Calculated properties

Q: What does a learned potential, on a structure that the potential relaxed and DFT didn't give for K₄Si₅O₁₂ [I-4]?
A: The MLIP-relaxed volume (no DFT relaxation) is 15.87 Å^3/atom, the MLIP formation energy (MLIP-relaxed structure, no DFT relaxation) is -2.853 eV/atom and the ML-potential decomposition energy (negative if stable, structure relaxed by the potential and not by DFT) is 66 meV per atom.

Task: estimate the DFT (r2SCAN) result for a (010)-oriented surface of iron silicide FeSi [C2/m].
Answer: specific surface energy 1.96 J/m^2

Task: estimate the DFT (r2SCAN) result for Mn4RuSiB2 [I4/mcm].
Answer: density ρ 7.12 g/cm3, energy relative to competing phases 88 meV per atom, cohesive energy per atom 4.89 eV/atom and density of states at the Fermi level 0.49 per eV per atom

Q: What does r2SCAN+rVV10 give for ordered In₀.₁₂₅Al₀.₈₇₅Sb [C2]?
A: The total magnetic moment per atom is 0.00 Bohr magnetons per atom.

Q: What does hybrid DFT (HSE06) give for the platinum vanadium fluoride PtV₅F₂₄ [P-1]?
A: The computed band gap Eg is 3.06 eV.

Task: estimate the DFT (r2SCAN) result for the (100) surface of Pt4AgSn5 [Cmcm].
Answer: specific surface energy 0.89 J/m^2

Task: estimate the r2SCAN+rVV10 result for ScSbS₃ [R-3].
Answer: enthalpy of formation -1.18 eV/atom

Task: estimate the r2SCAN+rVV10 result for Cs₆ICl₅ [P4/mmm].
Answer: incompressibility 20 GPa